crystal & symmetry & functional & calculated band-gap energy [eV] \\
\hline
Cd$_{3}$STe$_{3}$Zn & P3m1 & HSE06 hybrid DFT & 1.16 \\